Q: What does HSE06 on r2SCAN geometries give for an O atom (bonded to 2 Ga and 1 Zn; 3.11 Å from the defect) at interstitial H (charge +1; as a hydroxyl; nearest metals Ga at 2.4 Å, In at 2.6 Å, Zn at 2.8 Å, Ga at 3.2 Å and Zn at 3.3 Å) in low-density a-InGaZnO4 (ρ = 4.75 g/cm³) (remark: such values missed their lab check; a learned potential made the glass)?
A: The oxygen-17 quadrupolar coupling C_Q is 4.23 MHz.